compound & case & method & Hf mean bond length (domain interior) [Å] & mean bond length of Hf at the wall [Å] & ⟨d(Hf)⟩, saddle point of wall motion [Å] \\
\hline
180° ferroelectric domain wall parallel to (010) in the polar orthorhombic (Pca2_1) phase of HfO2 & with the tetragonal pattern reversed and the polar layers in register, which is locally Pbca, strained across the polar axis by -3% along a and 0% along b & r2SCAN+rVV10 & 2.129 & 2.127 & 2.154 \\